Calculated properties

formula	symmetry	case	method	remark	result
Y/Ru(0001) (single adatom, 1 ML H in fcc hollows)	-	-	RPBE	the same calculation in r2SCAN+rVV10 missed its lab check on metal adatoms; the adatom is metastable, as it's lower once it enters or rearranges the surface	energy of adsorption from the free atom (negative for stable adsorption) -4.119 eV
polar orthorhombic HfO₂ (space group 29) with cation-site Sc at 6.25% and compensating O vacancies on 1.56% of the O sublattice	-	lattice-matched to the polar phase's (001) plane under -1% biaxial strain, own minimum-energy orientation, cation disorder from a single Hf₃₀Sc₂O₆₃ SQS	r²SCAN+rVV10	-	effective coordination number of Sc 6.3; average bond length of Sc 2.127 angstrom; effective coordination number of Hf 6.7; average bond length of Hf 2.120 angstrom; effective coordination number of O 3.4; average bond length of O 2.119 angstrom
amorphous In-Ga-Zn oxide (In:Ga:Zn = 4:1:1)	-	O atom (bonded to 2 In and 2 Zn; 3.73 Å from the defect) at an O vacancy holding two H (charge +2; as one H on metal and a hydroxyl; the missing O was bonded to 4 In; nearest metals In at 2.1 Å, In at 2.3 Å, In at 2.5 Å, In at 2.6 Å and Ga at 3.3 Å)	LAK on r²SCAN geometries	such values missed their lab check; a learned potential made the glass	oxygen-17 quadrupolar coupling C_Q 2.77 MHz
polar orthorhombic Hf₀.₇₅Zr₀.₂₅O₂ (space group 29) with cation-site Sr at 6.25% and compensating O vacancies on 3.12% of the O sublattice	-	zero external stress, single Hf₂₃Zr₇Sr₂O₆₂ SQS cell, concerted ferroelectric switching by O migration across the cation layers via Pbcm	r²SCAN+rVV10	-	average anion displacement relative to the cations 0.674 angstrom; effective charge of an anion over its travel -2.02 e
Ta(NtBu)(NEt2)3 adsorbed on Ge(100)-(2×1), with one OH and one H on each dimer, and every OH on the same side of the row	-	coverage 0.39 per nm², reacted: TaC16H40N4 (with H from the surface, on O)	HSE06-D3//r²SCAN+rVV10	not checked against measurements; other products may be lower	reactive adsorption energy relative to the gas-phase molecule (negative = exothermic) -1.88 eV
MgSiO₃ (amorphous)	-	reaction Si-O + H2 → Si-H + H-O of one molecule with one Si-O bond, for one 1.56 Å Si–O bond chosen for a low-energy transition state, attacked Si bonded to 4 O, leaving O bonded to 1 Si and 1 Mg with a bond angle of 144°	PBE0-D3(BJ) on r²SCAN+rVV10 geometries	barely checked against measurements; a learned potential made the glass; probably about 0.2 eV too low, to judge by coupled cluster on molecules; the search is unsure in glasses with a metal; includes the molecule's move from another atom, where it may react more easily; the attacked bond doesn't fully break	transition-state energy above the molecule's lowest state beside the bond 1.72 eV
a-In–Ga–Zn–O with cation ratio In:Ga:Zn = 2:3:1	-	In atom (bonded to 6 O; 3.44 Å from the defect) at an O vacancy with one H 5.5 Å away (charge +1; as H on metal; the missing O was bonded to 1 In and 2 Ga; the metals nearest to the vacant site are Ga at 1.8 Å, Ga at 2.1 Å, In at 2.3 Å, Ga at 2.8 Å and Ga at 3.3 Å)	DFT (r2SCAN)	such values missed their lab check, which had only other elements; a learned potential made the glass	C_Q (e²qQ/h) of ¹¹⁵In -298 MHz; η (EFG) 0.69
4H-SiC	P6₃mc	Ag substituting for Si, 4H polytype, charge -1, spin 1, on the hexagonal site of Si, about C3v symmetry, nucleus: C with 3 Si at 1.83 to 1.84 Å and 1 Ag at 2.14 Å, with the most spin, mean of 3 alike	r²SCAN on HSE06 geometries	-	spin density integrated over the atom's Voronoi cell 0.368 electrons
Sn(CH₃)₂Cl₂ + HCl → Sn(CH₃)Cl₃ + CH₄ (gas-phase protonolysis)	-	-	transition-state theory with Eckart tunneling on ωB97M-V//ωB97X-D3(BJ)	this method missed its lab check on rates	log10 of the high-pressure-limit rate constant (cm³ molecule⁻¹ s⁻¹) at 100 °C -29.9; log10 of the high-pressure-limit rate constant (cm³ molecule⁻¹ s⁻¹) at 200 °C -26.5; log10 of the high-pressure-limit rate constant (cm³ molecule⁻¹ s⁻¹) at 300 °C -24.1; log10 of the high-pressure-limit rate constant (cm³ molecule⁻¹ s⁻¹) at 400 °C -22.4
HfO₂/SiO₂/strained-Si₀.₇₅Ge₀.₂₅(001) stack (Si in-plane lattice parameter)	-	added Cl atom (bonded to 1 Si at 2.07 Å; 1.5 Å into the amorphous SiO2 from the Si0.75Ge0.25/SiO2 interface at the channel's upper face) at a Si dangling bond (backed by two Si and one Ge) with added Cl (charge 0; 0.5 Å into the amorphous SiO2 from the Si0.75Ge0.25/SiO2 interface at the channel's upper face) in a stack	r²SCAN ΔSCF on HSE06 geometries	atoms' shifts narrowly missed their lab check; one small model of the interface; the alloy is an ordered stand-in	chlorine 2p3/2 core-electron binding energy (ref. Si₀.₇₅Ge₀.₂₅ VBM, single-line experimental calibration) 198.94 eV
a regular N atom (as a self-trapping site) near the interface of SiO2 on Si3N4	-	6.2 Å into the amorphous Si3N4 from interface 2, at a site bonded to 3 Si	hybrid DFT (HSE06)	one site in one model; one charge is only metastable; the glass itself may hold the carrier; the carrier is trapped on other atoms nearby; this method missed its lab check	(+1/0) charge transition level above the VBM of amorphous Si₃N₄ -0.03 eV; E_CBM(a-Si₃N₄) − ε(+1/0) 4.48 eV; (+1/0) charge transition level above the VBM of amorphous SiO₂ 2.31 eV; E_CBM(a-SiO₂) − ε(+1/0) 5.17 eV
a-In–Ga–Zn–O with cation ratio In:Ga:Zn = 1:1:4	-	In atom (bonded to 5 O and 1 H; to 5 O without the defect; 1.91 Å from the defect) at interstitial H (charge -1; as H on metal; nearest metals Zn at 1.9 Å, In at 1.9 Å, Zn at 2.2 Å, Zn at 2.5 Å and Zn at 3.2 Å)	DFT (r2SCAN)	not checked against measurements; a learned potential made the glass; usually not the lowest form at this charge; includes a lasting rearrangement of the glass; without the cell's charged background, about 0.2 eV higher per unit of positive charge; with the core hole its sign may differ	In 1s BE shift (initial state only) vs. mean In BE of the defect-free film 0.06 eV; In 1s binding energy shift in the initial-state approximation, relative to the same atom without the defect -0.14 eV
step in which adsorbed AlI₂ and adsorbed NiCl₂ react to give adsorbed AlClI₂ and adsorbed NiCl on Al-terminated Ni₂Al₃(101̄1)	-	-	harmonic transition-state theory on rev-vdW-DF2	this method missed its lab check on barriers; close to its periodic image, so may depend on the cell's size; the barrier may be far too high, as the top wasn't joined to the reactant; no saddle, as the path falls straight to the products	common logarithm of the rate constant of the forward reaction in s⁻¹ per site, at 200 °C and unit coverages 7.0; common logarithm of the rate constant of the forward reaction in s⁻¹ per site, at 300 °C and unit coverages 7.9; common logarithm of the rate constant of the forward reaction in s⁻¹ per site, at 400 °C and unit coverages 8.5; 300 °C reverse rate constant per site at unit coverages, log10(k/s⁻¹) 5.1
a-In–Ga–Zn–O with cation ratio In:Ga:Zn = 3:1:1	-	Zn atom (neighbours O at 2.01, 2.06, 2.13 and 2.21 Å; H at 1.64 Å; nearest metal Ga at 2.86 Å; 1.64 Å from the defect) at an O vacancy with one H 2.9 Å away (charge -1; as H on metal; the missing O was bonded to 2 In, 1 Ga and 1 Zn; the metals nearest to the vacant site are Ga at 1.4 Å, In at 2.0 Å, In at 2.2 Å, Zn at 2.4 Å and Ga at 3.2 Å)	DFT (r2SCAN)	not checked against measurements; a learned potential made the glass; the structure isn't a minimum in HSE06; it may ionize in a larger cell; metals trap two of the electrons, and in HSE06 such forms are almost never as stable as charge +1; without the cell's charged background, about 0.2 eV higher per unit of positive charge; with the core hole its sign may differ	Zn 1s BE shift (initial state only) vs. mean Zn BE of the defect-free film 0.46 eV; Zn 1s binding energy shift in the initial-state approximation, relative to the same atom without the defect 0.18 eV
a-Ga₂O₃	-	O atom (bonded to 3 Ga; 2.90 Å from the defect) at interstitial H (charge -1; as H on metal; nearest metals Ga at 1.6 Å, Ga at 2.0 Å, Ga at 3.1 Å, Ga at 3.6 Å and Ga at 3.6 Å)	LAK on r²SCAN geometries	such values missed their lab check; a learned potential made the glass; usually not the lowest form at this charge	oxygen-17 quadrupolar coupling C_Q 5.54 MHz
the reaction Ni(CH2CHCH2)(Cp)* → Ni(cyclo[CCHCHCHCH])(CH2CHCH2)* + H* on Ni/Si-terminated NiSi(111) precovered with 3.5 CH3 per nm²	-	1.16 nm² cell	harmonic transition-state theory on rev-vdW-DF2	this method missed its lab check on clean surfaces' barriers; the barrier may be far too high, as the path may not begin at the reactant's lowest pose; the layer rearranges into a higher form than its reference, and a lower one may exist; may be too fast, as any rise to the separated fragments isn't counted	log10 of the probability of reaction per impinging gas molecule at 300 °C, provided the layer does not block it -5.2
oxygen vacancy near the interface of silicon (001) with HfSiO₄	-	d = 1.2 Å into a-HfSiO₄ from the lower Si(001) interface (interface 2), site bonded to 1×Hf + 1×Si	hybrid DFT (HSE06)	one site in one model; one charge is only metastable; not converged with the cell's size; a lower structure may be missing; this method missed its lab check; includes rebonding	mass-weighted distortion ΔQ (+2/0) 19.3 amu^½ Å
H-containing amorphous SiOCN (11 at.% H, simulated as Si₄₀O₄₀N₁₈C₁₀H₁₄)	-	reaction Si-N + HBr → Si-Br + H-N of one molecule with one Si-N bond, single representative bond, d(Si–N) = 1.74 Å, attacked Si bonded to 3 O + 1 N, leaving N to 1 H + 2 Si at 107° and 139° from the bond	PBE0-D3(BJ) on r²SCAN+rVV10 geometries	the same calculation in r2SCAN+rVV10 missed its lab check on reaction energies; the glass is a bond-switching model; the attacked bond doesn't fully break	product-state energy with the free molecule plus empty glass as the zero of energy (negative = more stable) 0.93 eV
NbSi₂	P6₂22	Pt diffusing by the vacancy mechanism, substitutional on the Nb site, paired with V_Nb	DFT (r2SCAN)	-	Bader charge on Pt at the saddle point -1.21 e; local magnetic moment on Pt in the transition state 0 Bohr magnetons; saddle-point relaxation volume 3.2 Å^3; shortest Pt-Si interatomic distance at the saddle point 2.48 angstrom; shortest Pt-Nb interatomic distance at the saddle point 2.99 angstrom
Ge4SeS3	P-1	O on S's site, an ordered alloy, on the 2i site with 3 Ge neighbours at a mean 2.43 Å, with the pure elements as reservoirs	rev-vdW-DF2 with HSE06 band edges	not checked against measurements	defect formation enthalpy with the Fermi energy at midgap -1.26 eV; ground-state defect charge for E_F − E_V = E_g/2 0.00 e
gaseous Ni(OH)2	-	name: dihydroxonickel	G0W0@ωB97X-D3(BJ)//ωB97X-D3(BJ)	not checked against measurements	negative of the energy of occupied level 13 relative to vacuum, counted from the highest, degenerate levels grouped 17.5 eV; negative of the energy of occupied level 14 relative to vacuum, counted from the highest, degenerate levels grouped 17.8 eV; negative of the energy of occupied level 15 relative to vacuum, counted from the highest, degenerate levels grouped 30.1 eV
rhombohedral YOF	R-3m	interstitial Pd	hybrid DFT (HSE06)	a further charge may be stable; a lower state may be missing; this method missed its lab check	lowest stable charge state -2 e
amorphous SiO₂ surface with OH at an areal density of 4.1 nm⁻²	-	N atom (in C10H31N5Ta; bonded to 2 C and Ta; one of 4 alike) of reacted Ta(NMe2)5 (turned into C10H31N5Ta (with H from the slab, on O)), adsorbate coverage of 0.69 per nm²	HSE06 ΔSCF on r²SCAN+rVV10 geometries	not checked against measurements; one small patch, and a learned potential made the glass; the surface is metastable, as it has a lower form; other products may be lower	ΔBE(N 1s) referenced to N with 2 C neighbors and one Ta neighbor in gaseous Ta(NMe2)5, 5-atom average -0.16 eV
near-interfacial V_O in an amorphous HfO₂/Al₂O₃ bilayer, both layers amorphous	-	1.9 Å from interface 1 in a-HfO₂, coordinated by 3 Hf	DFT (r2SCAN)	one site in one model; a metastable level in HSE06; the same calculation in HSE06 missed its lab check	(+1/0) charge transition level above the VBM of amorphous HfO₂ 3.24 eV
AlN	-	Hf substituting for Al, charge -1, spin 1, about Cs symmetry, nucleus: Hf with 5 N at 2.06 to 2.80 Å, part of the defect and with the most spin	r²SCAN on HSE06 geometries	the ground state is unsure	spin density integrated over the atom's Voronoi cell 0.683 electrons
ordered Hf₀.₅Zr₀.₅O₂	Pc	complex of Si substituting for Hf and an O vacancy, O position, neighbour shell 2 Hf + 1 Zr averaging 2.11 Å, spin moment 0 μB at q = 0, 1 μB at q = -1, metastable at q = -1	hybrid DFT (HSE06)	it has rearranged away from the named sites; from an extrapolated curve; such values missed their lab check	lattice relaxation energy in charge state -1, starting from the relaxed structure of charge state 0 0.80 eV; Huang–Rhys factor S for relaxation in charge state -1 from the geometry of charge state 0 18
β-Si₃N₄(0001) with 6.0 NH₂/nm² and 6.0 NH/nm²	-	band of the antisymmetric N-H stretch of hydrogen-bonded NH2 bonded to Si (one mode per cell) at the reacting site after the step N-H* + MoF6 → N-MoF5* + HF, 1.5 nm² supercell	r²SCAN+rVV10	other bonds also changed, which the equation doesn't show; the product may have lower forms	r(H···F/N) hydrogen bond 2.35 angstrom
aqueous conversion of [Cd(C2H4NO2)(OH)(H2O)4] (octahedral, singlet, ligand bound by 1 amine N) to [Cd(C2H4NO2)(OH)(H2O)2] (trigonal bipyramidal, singlet, ligand bound by 1 amine N and 1 carboxyl O)	-	balanced by liquid water; ligand, in any protonation state: glycinate	ωB97M-V/SMD//B3LYP-D4 with no outer waters	not checked against measurements	ΔG° at 25 °C -27.5 kJ mol⁻¹
α-Al₂O₃	-	complex of C substituting for Al and Zn substituting for Al, charge +2, spin 1, about C1 symmetry, nucleus: Al with 6 O at 1.79 to 2.00 Å, 3.32 Å from the atom with the most spin	r²SCAN on HSE06 geometries	-	²⁷Al quadrupolar coupling constant -3.86 MHz; spin density integrated over the atom's Voronoi cell -0.008 electrons
the reaction Al(CH3)3F* → Al(CH3)2F* + CH3* on Mo(321)	-	-	rev-vdW-DF2	this method missed its lab check; a bond is so stretched that an adsorbate may be little more than its pieces	activation energy (E_a) relative to the adsorbed reactant state 0.03 eV
amorphous In-Ga oxide (In:Ga = 1:5)	-	Ga atom (bonded to 4 O; 2.72 Å from the defect) at interstitial H (charge -1; as H on metal; nearest metals Ga at 1.5 Å, Ga at 2.7 Å, Ga at 2.8 Å, Ga at 2.9 Å and Ga at 3.1 Å)	DFT (r2SCAN)	not checked against measurements; a learned potential made the glass; usually not the lowest form at this charge; without the cell's charged background, about 0.2 eV higher per unit of positive charge; with the core hole its sign may differ	Ga 1s BE shift (initial state only) vs. mean Ga BE of the defect-free film -0.01 eV; Ga 1s binding energy shift in the initial-state approximation, relative to the same atom without the defect -0.01 eV
Bi adatom on Pd(111)	-	-	transition-state theory on r²SCAN+rVV10 with PBEsol's prefactor	this method missed its lab check on barriers; the slab's magnetism may be an artefact; only a scale, as the barrier is under 3 kT	per-path rate constant for hopping in the lowest-barrier direction at 250 °C 1.1e+11 s⁻¹; per-path rate constant for hopping in the lowest-barrier direction at 400 °C 1.9e+11 s⁻¹